First-principles data

With r2SCAN+rVV10, we obtain for a shorted capacitor of wurtzite Al0.67Sc0.33N (0001) between W(110) electrodes (8 cation planes thick, ordered alloy with zigzag chains of the rarer cation, bcc W strained to fit the film, abrupt single-domain model, with 1/3 N added for each outermost cation at its top interface, polarized toward the top interface, at the interface that the polarization points away from) (remark: not checked against measurements) a number of contacts from film Sc to electrode W, normalized by interface area of 15.7 per nm², a smallest interatomic separation between film-side Sc and electrode-side W of 2.70 Å and a mean interfacial bond length between film Sc and electrode W of 3.31 Å.